amorphous HfO₂ surface with an OH density of 6.7 nm⁻², reaction [C2H5O]* + Hf(NEtMe)4 → NEtMe* + [C2H5O]Hf(NEtMe)3 (Hf(NEtMe)4 = tetrakis(ethylmethylamido)hafnium) at a full inhibitor layer of ethanol (bound by EtOH + OH* → C2H5O* + H2O; 5.9 per nm²), less one molecule per cell,, at a gas pressure of 10 Pa, in a 1.19 nm² simulation cell
functional: transition-state theory on HSE06-D3(BJ)//r2SCAN+rVV10
remark: not checked against measurements; crowded by its periodic images; from a constrained structure, not a true saddle; one patch of a glass that a learned potential made; the separated products may be too high; with estimated vibrations
log10 of the net rate per site in s⁻¹ at 150 °C, ignoring competing reactions: -19.0
log10 of the net rate per site in s⁻¹ at 250 °C, ignoring competing reactions: -16.3
log10 of the net rate per site in s⁻¹ at 350 °C, ignoring competing reactions: -14.4